{"compound": "AlGa₃N₄", "space_group": "P3m1", "system": "external pressure of 5 GPa", "method": "PBEsol", "volume [Å³/atom]": 10.9}